A substitutional cobalt impurity at the rhodium site (CoRh) (5-fold site) in La2MnRh3Sb4 [C222] (1 out of 9) was studied in PBEsol, where its substitution energy equals 0.59 eV.

A (001) slab of CoVO4 [C2/m] (17.8 Å thick film) was studied in HSE06, where its theoretical band-gap energy equals 2.57 eV.